Simulation summary

Crystal & Space group & System & Functional & Formation enthalpy [eV/atom] \\
\hline
CoTa2O7 & Pnma & - & r2SCAN+U+rVV10 & -2.4 \\
AgMo2AsS3 & Pm & - & r2SCAN+rVV10 & -0.6 \\
Li2PtCu & Fm-3m & - & r²SCAN & -0.3 \\
Mn2RuAl2Ge & P4/mmm & - & r²SCAN & -0.4 \\
Y3BiO6 & Pm & - & r2SCAN+rVV10 & -3.2 \\
Ti2MoMn & Fm-3m & treated as non-magnetic & r²SCAN & 0.1 \\
CrNbO5 & Pnma & - & r2SCAN+U+rVV10 & -2.3 \\
AuSiNS & Pbca & - & r2SCAN+rVV10 & -0.5 \\
Ta3Sb4 & C2/m & - & r2SCAN+rVV10 & -0.2 \\
Hf2GeO5 & P2_1/c & treated as non-magnetic & r2SCAN+rVV10 & -3.2 \\
SiTeSe & P42/nmc & - & r2SCAN+rVV10 & -0.3 \\
Cu4O3(O2) & C2/c & - & r2SCAN+U & -0.6 \\
AgRuO(PO4) & P212121 & - & HSE06+D3 & -1.4 \\
RuIrO5 & P-1 & - & r2SCAN+rVV10 & -0.9 \\
Cu3MgSi4O12 & P21/m & - & r2SCAN+U & -2.4 \\
Zr7C2 & R-3m & treated as non-magnetic & r²SCAN & -0.4 \\
Ti4Mn5NiSi2 & Amm2 & - & r²SCAN & -0.4 \\
La8Rh13C6 & P1 & no spin & r²SCAN & -0.4 \\
Zr2Nb2Mn6ZnGa & P-3m1 & - & r²SCAN & -0.2 \\
VF2 & P-3m1 & - & r2SCAN+rVV10 & -3.0 \\
Er2LuC2 & P6_3/mmc & - & r²SCAN & -0.5 \\
HfMoTe5 & Pmn21 & no spin & r2SCAN+rVV10 & -0.5 \\
Zn3AlSb3 & P-6m2 & - & r2SCAN+rVV10 & 0.1 \\
AgFeO(SeO3) & Pca2_1 & - & r2SCAN+U+rVV10 & -1.0 \\
YBiIn2O6 & I4/mmm & - & r2SCAN+rVV10 & -2.0 \\
Sc2MoO6 & P2_1/c & - & r²SCAN & -3.1 \\
MgZrSe3 & Imma & - & r2SCAN+rVV10 & -1.5 \\
CsEuMgF6 & Imma & - & r2SCAN+rVV10 & -3.7 \\
Y4Ge & I4_1/amd & - & r²SCAN & -0.3 \\
YSc2Bi2Te & P6_3/mmc & - & r²SCAN & -1.1 \\
CuFeRu2O6 & C2/m & - & r2SCAN+U & -1.2 \\
Mn2IrAl & Pnma & - & r²SCAN & -0.6 \\